{"formula": "GaAlP2(11-20) surface", "sg": "P3m1", "case": "9.7 Å thick film", "xc": "MACE-MPA-0 (machine-learned potential)", "surface energy [J/m²]": 0.7}
{"formula": "zinc-blende gallium(III) antimonide", "sg": "F-43m", "case": "lead substituting for gallium (Pb(Ga)), 1/16 substitution", "xc": "PET-OMat-S (machine-learned potential)", "substitution energy [eV]": 1.0}
{"formula": "NiAsO3", "sg": "R3m", "xc": "LDA", "volume [Å³ per atom]": 11}
{"formula": "SiGeO4", "sg": "C2221", "xc": "RPBE", "energy of mixing from SiO2 and GeO2 in the P41212 structure [meV/atom]": 16.15}
{"formula": "orthorhombic NaO4Cl", "case": "neutral vacant sodium site (Va(Na)), cell size N_atoms = 36", "xc": "PBEsol", "net spin moment of the cell [μB]": 1, "largest spin moment on one atom [μB]": 0.066}
{"formula": "HfOTe", "sg": "P3m1", "case": "(11-20) surface, 7.1 Å film", "xc": "r2SCAN", "remark": "doubtful: it includes the strain energy of another functional's geometry", "surface energy [J/m²]": 0.2}
{"formula": "Ti2GaSeS2(100) surface", "sg": "C2", "case": "10.6 Å thick film", "xc": "PBE", "remark": "doubtful: it includes the strain energy of another functional's geometry", "surface energy [J/m²]": 0.1}
{"formula": "α-Bi2SeO5", "sg": "Aem2", "case": "neutral O interstitial, 32-atom cell, from the pure elements", "xc": "PBEsol+D3(BJ)", "remark": "doubtful: it includes the strain energy of another functional's geometry", "formation energy [eV]": 0.2}
{"formula": "MnS2", "sg": "Pa-3", "observed": "MnS2 (pyrite, Pa-3): ordered moment 5 μB (for Mn)", "xc": "WC", "density of states within about 0.4 eV of the Fermi level [states/eV per atom]": 0.631, "spin polarisation near the Fermi level [%]": -95.47, "largest spin moment on one atom [μB]": 1.153}
{"formula": "hexagonal close-packed elemental lead(0001) surface", "case": "14.6 Å thick film", "observed": "Pb (phase not stated): work function 4.25 eV (polycrystal or average over low-index faces)", "xc": "SCAN", "work function [eV]": 3.8}
{"formula": "Cd2SeTe(100) surface", "sg": "Pmn21", "case": "6.7 Å thick film", "xc": "PBEsol", "ionization energy [eV]": 5.6}
{"formula": "Si9C", "sg": "R3m", "case": "(11-20) surface, 3.7 Å film", "xc": "r2SCAN", "ionization energy [eV]": 5.3}
{"formula": "delta-MoN", "sg": "P63mc", "case": "O substituting for N (site 2 of 2), 1 in 16", "xc": "PBEsol", "density of states within about 0.4 eV of the Fermi level [states/eV per atom]": 0.378}
{"formula": "ZrSiC2", "sg": "R3m", "xc": "SCAN", "remark": "doubtful: it includes the strain energy of another functional's geometry", "formation energy [eV per atom]": -0.1}
{"formula": "Ti2HfCN2", "sg": "Imm2", "case": "neutral vacant hafnium site (Va(Hf)), supercell size: 30 atoms, reference: pure elements", "xc": "LAK", "remark": "doubtful: it includes the strain energy of another functional's geometry", "formation energy [eV]": 4.0}
{"formula": "SrSbSe3", "sg": "R-3", "case": "two-dimensional crystal, 1L", "xc": "rev-vdW-DF2", "theoretical smallest direct gap [eV]": 1.578}